{"compound": "SnSc2S4", "space_group": "Cmcm, no. 63", "method": "PBEsol", "hole mass (harmonic mean over directions) [m_e]": 0.441}
{"compound": "Rb2CaMgSb2", "space_group": "P-4m2", "method": "PBEsol", "elastic constant C33 [GPa]": 32.01, "elastic constant C44 [GPa]": 8.47, "Poisson's ratio (Hill average)": 0.262, "longitudinal speed of sound in a polycrystal [km/s]": 3.188, "transverse speed of sound in a polycrystal [km/s]": 1.811, "elastic Debye temperature [K]": 181.0}
{"compound": "CdLi2SiS2Se2", "space_group": "Fmm2, no. 42", "method": "PBEsol", "elastic Debye temperature [K]": 255.9}
{"compound": "BaPtZnGa2", "space_group": "I-4m2", "method": "HSE06", "remark": "doubtful: it includes the strain energy of another functional's geometry", "formation energy [eV per atom]": -0.58}
{"compound": "LaYSbBi", "space_group": "R3m, no. 160", "method": "r2SCAN", "volume [Å³ per atom]": 33.4}
{"compound": "Au3Mg5", "space_group": "Cmmm, no. 65", "method": "optPBE-vdW", "formation energy [eV per atom]": -0.53}
{"compound": "Co3RuWTi", "space_group": "R3m, no. 160", "method": "r2SCAN", "density of states within about 0.2 eV of the Fermi level [states/eV per atom]": 0.967, "spin polarisation near the Fermi level [%]": -7.57, "largest spin moment on one atom [μB]": 1.727}
{"compound": "PbTaNO2", "space_group": "P4mm", "method": "PBEsol", "calculated smallest direct gap [eV]": 1.547}
{"compound": "MnMg7O8", "space_group": "P4/mmm, no. 123", "system": "uniaxially strained by -0.5% along [110]", "method": "r2SCAN", "mean transverse strain [%]": 0.099}
{"compound": "MoTiW2Se8", "space_group": "Pmm2, no. 25", "method": "TM", "remark": "doubtful: it includes the strain energy of another functional's geometry", "formation energy [eV per atom]": -0.72}
{"compound": "Fe6NiCo", "space_group": "Cmmm, no. 65", "system": "strained +4.5% in shear between [010] and [100]", "method": "PBEsol+DMFT", "largest lasting moment of a d shell in the paramagnet [μB]": 2.068, "largest instantaneous moment of a d shell [μB]": 2.495}
{"compound": "AlZn4Hf5", "space_group": "P4/mmm, no. 123", "method": "r2SCAN", "remark": "doubtful: two programs disagree under PBEsol", "lattice constant c [Å]": 17.02}
{"compound": "Ba2Cu2PAs", "space_group": "P-6m2", "system": "+3% biaxial strain in the (10-10) plane, other dimensions held", "method": "HSE06", "calculated band gap [eV]": 0.00}
{"compound": "Al3Fe2Mn", "space_group": "Cmmm, no. 65", "method": "PBEsol+SOC", "density of states within about 0.2 eV of the Fermi level [states/eV per atom]": 0.885, "largest spin moment on one atom [μB]": 2.289, "largest orbital moment on one atom, in size [μB]": 0.033}
{"compound": "In3Co3Ni2", "space_group": "P-62m, no. 189", "method": "r2SCAN", "formation energy [eV per atom]": 0.14}
{"compound": "C", "space_group": "R-3m, no. 166", "system": "strained +1.2% in shear between [1-100] and [11-20]", "method": "rVV10", "remark": "doubtful: the cell may not be fully relaxed", "energy relative to the unstrained cell [meV/atom]": 1.740, "shear stress [GPa]": 5.114}